Simulation summary

compound  space group  system  theory  calculated min. direct gap [eV]
In3NSb2(100) surface  I-4m2, #119  d_slab = 6.3 Å  HSE06  0.371